GeSbTe (P3m1, no. 156) by HSEsol → magnetization M 0.00 μB per atom